rev-vdW-DF2//r2SCAN+rVV10 gives 4H-SiC(0001), with one H on each top Si atom, after adsorbing 12.2 H per nm² (0.98 nm² cell) (remark: a rebuilt layer, which a real surface needn't reach; on the hexagonally stacked one of this polytype's two terraces; r2SCAN+rVV10 missed its lab check on level shifts) a change in the vacuum level from the unmodified surface, with potentials aligned deep in the slab of -0.33 eV.
transition-state theory on HSE06-D3(BJ)//r2SCAN+rVV10 predicts that the etch step (*N)2(*NH)SiF + CH3F(g) → (*N)2SiF2 + *NH(CH3) (CH3F breaking the Si-N back bond (to *NH)) on (0001)-oriented β-Si₃N₄ capped with F and NH at respective areal densities of 6.0 and 6.0 per nm² (1.50 nm² cell) (remark: r2SCAN+rVV10 missed its lab check on barriers; a lower path may exist) has a log10 of the elementary-step rate per free surface site in s⁻¹ from the gas at p = 1 Torr and T = 25 °C of -61.6, a log10 of the elementary-step rate per free surface site in s⁻¹ from the gas at p = 1 Torr and T = 250 °C of -34.6, a log10 of the elementary-step rate per free surface site in s⁻¹ from the gas at p = 1 Torr and T = 600 °C of -20.0, a log₁₀[k(25 °C)/s⁻¹] for reaction from the adsorbed complex of -56.4, a log₁₀[k(250 °C)/s⁻¹] for reaction from the adsorbed complex of -27.6 and a log₁₀[k(600 °C)/s⁻¹] for reaction from the adsorbed complex of -12.2.